DFT results

Formula; Symmetry; Functional; Result
Bi2ZnZrO6; P21; r2SCAN+rVV10; "density 8.12 g/cm³; energy above competing phases 59 meV/atom; cohesive energy 5.07 eV/atom"
Cu3Cr2F17; C2/m; r2SCAN+rVV10; "largest atomic moment 1.52 μB; magnetisation 0.00 T; lead of parallel spins over the best other order -74 meV per magnetic atom"